cubic (3C) SiC with boron doping of 10^17.5 cm⁻³, grown at 1400 °C, an anion share of 1 and a hydrogen pressure of 10^−1 bar by VASP (PBEsol) (remark: hydrogen from H2 or its compound with the anion, whichever gives it the lower chemical potential) -> base-10 logarithm of the hole concentration per cm³ 17.40, base-10 logarithm of the compensating charge per cubic centimeter 14.22, supersaturation Δμ -0.268 eV
Ge:Ga (N_Ga = 10^20.42 cm⁻³, T_growth = 700 °C) by VASP (PBEsol) -> base-10 logarithm of the hole concentration per cm³ 20.42, acceptor level measured from the valence-band edge 0.00790 eV